According to PBEsol, tetragonal TiTaIn₂ in P4/mmm, tetragonal (remark: doubtful) has a mean Fermi velocity of 3.700 10⁵ m/s.
At the PBEsol+D3(BJ) level, rhombohedral SrAl₂P₂ in R-3m, rhombohedral shows a bulk modulus of 70 GPa.
According to PBEsol, tetragonal CsNaCdTe₂ in I-4m2, tetragonal has an elastic Debye temperature of 145.9 K.
At the rVV10 level, monoclinic Mg₃La₃AlGa₂Si₃ in C2, monoclinic shows a density of states within about 0.4 eV of the Fermi level of 0.400 states/eV per atom.
At the LDA level, orthorhombic Sc₂Co₂MnRuGe₄ in C222, orthorhombic (remark: not the ground state) shows a calculated band gap of 0.00 eV.
According to HSE06, tetragonal Cs₅AuO₂Te in P4/mmm, tetragonal has a calculated band gap of 2.20 eV.
According to LC-ωPBE, monoclinic Sb₄TeSe₅ in Cm, monoclinic has a calculated band gap of 3.66 eV.
At the HSE06 level, tetragonal Er₂PdAg in P4/mmm, tetragonal (remark: doubtful) shows a volume of 22.3 Å³/atom.
According to r2SCAN+SOC, tetragonal Pt₂Pd₃Cu in P4/mmm, tetragonal has a density of states within about 0.4 eV of the Fermi level of 1.201 states/eV per atom.
According to HSE06, trigonal RbCu₃TeSe in P3m1, trigonal has a lattice constant a of 5.515 Å, a lattice constant c of 7.125 Å, a density of 4.271 g/cm³, a mean distance to the nearest neighbour of 2.543 Å and a mean distance from Cu to its 6 nearest neighbours of 2.634 Å.
At the MACE-MPA-0 (machine-learned potential) level, tetragonal Cs₂Na₂SeIBr in I4mm, tetragonal shows an elastic constant C44 of 1.81 GPa, a Poisson's ratio (Hill average) of 0.282, a longitudinal speed of sound in a polycrystal of 2.091 km/s, a transverse speed of sound in a polycrystal of 1.152 km/s and an elastic Debye temperature of 107.0 K.
At the PET-MAD-S 1.6 (machine-learned potential) level, tetragonal BaSrBiF in P4/nmm, tetragonal (remark: without LO-TO splitting) shows a highest zone-center phonon of 207 cm-1.
According to PBEsol+D3(BJ), tetragonal Al₅P₄Sb in I-4m2, tetragonal (remark: doubtful) has an electron effective mass of 0.33 m_e.
At the r2SCAN level, geikielite (MgTiO₃) (uniaxial strain ε = -4.5% along [0001]) shows a mean transverse strain of 0.920 %.
According to PBEsol, monoclinic AgPbBr₃ in Pm, monoclinic (-1.2% biaxial strain parallel to (001)) has an energy relative to the unstrained cell of 0.777 meV/atom and a mean in-plane stress, positive in tension of -0.359 GPa.
According to PET-OMAD-S (machine-learned potential), tetragonal MgNbPd₆ in P4/mmm, tetragonal has a lowest optical phonon at the zone centre (negative if imaginary) of 108.2 cm⁻¹.
At the r2SCAN level, rhombohedral Ba₃P₂Se₈ in R-3m, rhombohedral shows a formation energy of -1.23 eV/atom.
According to LDA, monoclinic Mg₂Zn₂STe₂Se in Pm, monoclinic has a calculated band gap of 0.98 eV.
According to mBEEF, tetragonal Hg₂GeSiBi₄ in I-4, tetragonal has a formation energy of 0.18 eV/atom.
At the revTPSS level, tetragonal Y₂HfC₃ in I4/mmm, tetragonal shows a density of states within about 0.2 eV of the Fermi level of 0.617 states/eV per atom.
At the r2SCAN level, tetragonal Ag₂Pt₃Zn in P4/mmm, tetragonal shows a formation energy of -0.22 eV/atom.
According to Stillinger-Weber (force field), Cd2Zn4S5Se in R3m has an elastic constant C44 of 29.50 GPa, a Poisson's ratio (Hill average) of 0.309, a longitudinal speed of sound in a polycrystal of 5.261 km/s, a transverse speed of sound in a polycrystal of 2.765 km/s and an elastic Debye temperature of 329.4 K.
At the HSE06 level, tetragonal YCo₂P₂ in I4/mmm, tetragonal (remark: without LO-TO splitting) shows a highest zone-center phonon of 402 cm-1.
At the PBEsol level, monoclinic NaInSTe in Cc, monoclinic shows a calculated band gap of 1.49 eV.